{"formula": "orthorhombic antipolar HfO2 (space group No. 61, Pbca) containing magnesium on 3.12% and molybdenum on 3.12% of its cation sites", "case": "fully relaxed, single Hf30MgMoO64 SQS", "xc": "r2SCAN+rVV10", "effective coordination number of Mg": 6.3, "average length of bonds to Mg [Å]": 2.161, "effective coordination number of Hf": 6.8, "average length of bonds to Hf [Å]": 2.130, "effective coordination number of Mo": 6.4, "average length of bonds to Mo [Å]": 1.976}